DFT results

Q: What does r²SCAN+rVV10 give for Si in place of Al paired with C in place of N at the 180° domain wall on (10-10) in wurtzite AlN (the zigzag inversion boundary IDB*, charge 0, defect at (0.333, 0.667, 0) and (-0.333, 0.333, 0) of the non-polar parent's cell, one defect per 93 Å² of wall)?
A: The smallest Si bond length, most stable domain-wall configuration is 1.78 angstrom, the Bader charge of Si at its most stable site at the domain wall is 3.10 e, the smallest C bond length, most stable domain-wall configuration is 1.78 angstrom, the Bader charge of C at its most stable site at the domain wall is -3.05 e, the shortest Si bond length in the preferred domain is 1.78 angstrom and the AIM charge of Si (Bader partitioning) in the domain of lowest energy is 3.08 e.

Task: estimate the r²SCAN+rVV10 result for substitutional silicon at the Hf site in the 180° polarization domain wall lying on (010) in Pca2_1 Hf0.5Zr0.5O2 (with the tetragonal pattern kept and the polar layers in register, cations ordered in planes that alternate along c, at -2% biaxial strain across the polar axis, charge 0, defect at (0, 0, 0) of the non-polar parent's cell, one defect per 53 Å² of wall).
Answer: smallest Si bond length, most stable domain-wall configuration 1.67 angstrom, Bader charge of Si at its most stable site at the domain wall 3.30 e, shortest Si bond length in the preferred domain 1.69 angstrom and AIM charge of Si (Bader partitioning) in the domain of lowest energy 3.29 e

Q: What does r²SCAN+rVV10 give for Si substituting for Al at the 180° domain wall on (21-30) in wurtzite AlN (IDB* with kinks every 2½ cells, wall stepping by motion of these kinks, -2% biaxial strain perpendicular to the polar axis, charge state +1, one defect per 81 Å² of wall area)?
A: The smallest Si bond length, most stable domain-wall configuration is 1.74 angstrom, the Bader charge of Si at its most stable site at the domain wall is 3.18 e, the shortest Si bond length in the preferred domain is 1.75 angstrom and the AIM charge of Si (Bader partitioning) in the domain of lowest energy is 3.17 e.

Q: What does r²SCAN+rVV10 give for substitutional silicon at the Hf site in the 180° polarization domain wall lying on (110) in Pca2_1 HfO2 (with the tetragonal pattern reversed and the polar layers in register, charge 0, defect at (0, 0, 0) of the non-polar parent's cell, one defect per 73 Å² of wall)?
A: The smallest Si bond length, most stable domain-wall configuration is 1.70 angstrom, the Bader charge of Si at its most stable site at the domain wall is 3.29 e, the shortest Si bond length in the preferred domain is 1.74 angstrom and the AIM charge of Si (Bader partitioning) in the domain of lowest energy is 3.28 e.